HSEsol run on Cd2SPo (I-42d), (110) slab, 4.4 Å film finished: E_vac − E_VBM = 5.99 eV
PBEsol run on Ga3Al2N2P3 (Cm), (010) surface, 7.1 Å film finished: E_vac − E_VBM = 5.55 eV